Computed values

| crystal | space group | case | functional | longitudinal elastic stiffness given to AMSET [GPa] |
|---|---|---|---|---|
| mercury selenide (HgSe₃) | C2, #5 | temperature: 600, bands: hse06, carriers: electrons, doping: 19 | strained cells' stresses (r2SCAN+rVV10) | 41 |
| strontium tin iodide (Sr₃SnI₂) | C2/c, #15 | - | strained cells' stresses (r2SCAN+rVV10) | 41 |